First-principles data

At the PBEsol level, rhombohedral AlBi₂FeO₆ (R3, #146) (remark: doubtful) shows an electron band mass of 5.33 m_e.

At the PBE level, rhombohedral NaLiNb₂O₆ (R3, #146) (+1.6% equibiaxial strain in (112̄0)) shows an electron band mass of 1.12 m_e.

According to vdW-DF-cx, Li5TaO5 (C2/m) (remark: doubtful) has an electron band mass of 0.98 m_e.

According to r²SCAN+D3(BJ), monoclinic Se₃Cl₂ (P2₁/c, #14) (uniaxial strain ∥ [100]: +2.4%, transverse dimensions constant) has an electron band mass of 0.99 m_e.

According to r²SCAN+D3(BJ), trigonal Al₂SeS (P3m1, #156) (+4.5% equibiaxial strain in (0001)) has an electron band mass of 0.47 m_e.

At the RPBE level, tetragonal Cs₂BrI (P4/mmm, #123) shows an electron band mass of 0.35 m_e.

According to PBE+D3(BJ), InGaS2 (R3m) (-2% biaxial strain in the (0001) plane) has an electron band mass of 0.18 m_e.

According to r²SCAN, orthorhombic SnGeHf₂O₈ (Cmm2, #35) has an electron band mass of 0.42 m_e.

According to PBE, monoclinic InGa₃N₄ (Cm, #8) (+0.5% equibiaxial strain in (100)) has an electron band mass of 0.10 m_e.

At the LAK level, hexagonal LuGaO₃ (P6₃/mmc, #194) (under +2.25% shear between [0001] and [112̄0]) shows an electron band mass of 0.34 m_e.

At the PBEsol+D3 level, orthorhombic Ga₂AlPAs₂ (Imm2, #44) shows an electron band mass of 0.07 m_e.

At the PBEsol level, monoclinic Ta₃BiN₄O₄ (Cm, #8) shows an electron band mass of 1.29 m_e.